Compound; Space group; Theory; Isotropic aggregate V_S [km/s]; Debye temperature derived from elastic moduli [K]
Fe3NiSb7As; Pm; PET-OMat-S (machine-learned potential); 2.486; 302.8